Simulation summary

RPBE on r²SCAN+rVV10 geometries run on orthorhombic (Pca2_1) ZrO₂(001) ferroelectric capacitor with Mo(110) electrodes at zero bias, 8 cation planes thick, bcc Mo strained to fit the film, abrupt single-domain model, polarization counted from cubic fluorite, with 1/2 N added for each outermost cation at its top interface, at the bottom electrode (remark: the same calculation in r2SCAN+rVV10 missed its lab check; includes any change in the interface's bonding) finished: Φn(P away from electrode) − Φn(P toward electrode) = -0.08 eV
LDA on r²SCAN+rVV10 geometries run on short-circuited TiN(111)/Hf₀.₅Zr₀.₅O₂(001)/TiN(111) capacitor with a polar Pca2_1 film and Ti-terminated electrodes, 8 cation planes thick, ordered alloy, rock-salt TiN strained to fit the film, abrupt single-domain model, polarization counted from cubic fluorite, with Ta in place of the metal of the electrode's first plane at its top interface, at the bottom electrode (remark: the same calculation in r2SCAN+rVV10 missed its lab check; includes any change in the interface's bonding) finished: Φn(P away from electrode) − Φn(P toward electrode) = 0.44 eV
PBEsol with a finer k-mesh on r²SCAN+rVV10 geometries run on short-circuited TaN(111)/Hf₀.₅Zr₀.₅O₂(001)/TaN(111) capacitor with a polar Pca2_1 film and Ta-terminated electrodes, 8 cation planes thick, ordered alloy, rock-salt TaN strained to fit the film, abrupt single-domain model, polarization counted from cubic fluorite (remark: the same calculation in r2SCAN+rVV10 missed its lab check; an electrode reconstructed; includes any change in the interface's bonding) finished: Φn(P away from electrode) − Φn(P toward electrode) = -0.77 eV
RPBE on r²SCAN+rVV10 geometries run on a shorted capacitor of polar (Pca21) Hf0.5Zr0.5O2 (001) between W(110) electrodes, 8 cation planes thick, ordered alloy, bcc W strained to fit the film, abrupt single-domain model, polarization counted from cubic fluorite, with Pt in place of the metal of the electrode's first plane at its top interface, at the top electrode (remark: the same calculation in r2SCAN+rVV10 missed its lab check; an electrode reconstructed; includes any change in the interface's bonding) finished: Φn(P away from electrode) − Φn(P toward electrode) = -0.85 eV